First-principles data

Crystal, Space group, Case, Functional, Remark, E_vac − E_F [eV]
hexagonal Ga2Mg, #194, "(0001) surface plane, 13.6 Å film", r2SCAN meta-GGA, -, 4.66
monoclinic Ag2AlCu3, #10, "(110) surface plane, 9.4 Å film", HSE12, -, 4.43
hexagonal IrLa3Pd2Sn3, #189, "(10-10) surface plane, 13.1 Å film", r2SCAN+SOC, -, 2.61
AgS2, Pa-3, "(001) surface, 9.2 Å film", vdW-DF-cx, -, 5.11
Ag (elemental silver), -, "(311) thin film, about 10 Å thick, with Al for the outermost Ag", DFT (PBEsol), -, 4.41
monoclinic Al3Si2Y2, #12, "(100) surface plane, 19.8 Å film", DFT (PBEsol), -, 3.73
tetragonal Fe4Ir, #87, "(110) surface plane, 4.6 Å film", HSE06 hybrid DFT, -, 3.70
hexagonal Ca3Sn, #194, "(0001) surface plane, 8.3 Å film", optB88-vdW, doubtful, 3.06
trigonal Co2Ge2ScZn, #164, "(11-20) surface plane, 7.9 Å film", r2SCAN meta-GGA, -, 4.51
Pt4Cu3Al, C2/m, "(100) surface, 5.9 Å film", HSE06 hybrid DFT, -, 5.02
hexagonal GaHf4N2Sn, #187, "(11-20) surface plane, 4.8 Å film", HSE06 hybrid DFT, -, 3.45
tetragonal AlMg4Pd, #97, "(100) surface plane, 10.1 Å film", r2SCAN meta-GGA, -, 3.59
Ti2TaSi6, C222, "(001) surface, 19.6 Å film", r2SCAN+SOC, -, 3.83
orthorhombic Au5SnY6, #65, "(010) surface plane, 15.2 Å film", DFT (PBEsol), -, 3.42
hexagonal Hf2S (dihafnium sulfide), #194, "(11-20) surface plane, 8.4 Å film", HSE06 hybrid DFT, -, 3.33
trigonal NbV5, #164, "(10-10) surface plane, 11.1 Å film", DFT (PBEsol), -, 3.93
orthorhombic Ni3RhSi2, #26, "(010) surface plane, 6.9 Å film", HISS, doubtful, 4.68
YCuBC, P4/nmm, "(100) surface, 3.5 Å film", r2SCAN+rVV10, -, 3.52
tetragonal BaIrP2Rh, #119, "(100) surface plane, 7.8 Å film", r2SCAN+SOC, "doubtful: the cells may differ in a second way, such as a distortion that only some of them made, so their differences needn't come from the stated change", 3.83
tetragonal AgPdSc, #107, "(100) surface plane, 8.5 Å film", HSE06 hybrid DFT, -, 3.67
trigonal ordered Na0.5Li0.5NbSe2, #164, "(10-10) surface plane, 12.1 Å film", r2SCAN meta-GGA, -, 4.41
tetragonal RhW, #123, "(110) surface plane, 7.7 Å film", WC, -, 4.40
ordered GaTe0.5S0.5, -, "V_Ga× defect (next to 1 Ga, 2 S and 1 Te) in a sheet, 32-atom cell", DFT-LDA, doubtful, 5.62
HfRh3Zr2, -, "(001) thin film, about 15 Å thick (on the ordered crystal's own axes), with Co for the outermost Rh", r2SCAN meta-GGA, -, 3.79
rhombohedral AlGa2Ni4Y, #166, "(10-10) surface plane, 4.6 Å film", DFT (PBEsol), -, 4.14
rhombohedral Cu2GaRhSc4, #166, "(10-10) surface plane, 6.6 Å film", BLYP, -, 2.65
tetragonal AlRu3Ta2, #123, "(101) surface plane, 5.9 Å film", HSE06 hybrid DFT, -, 3.82
tetragonal Hf4Ru5Y, #123, "(110) surface plane, 9.1 Å film", N12, -, 3.88
tetragonal RhV2W, #123, "(110) surface plane, 4.3 Å film", r2SCAN meta-GGA, -, 4.51
OZr2, -, "(010) thin film, about 8 Å thick", PBEsol+SOC, -, 3.82
tetragonal Rh3Sc2Ti, #123, "(101) surface plane, 11.9 Å film", DFT (PBEsol), -, 3.61
monoclinic AsIrSb, #14, "(001) surface plane, 14.7 Å film", DFT (PBEsol), -, 4.67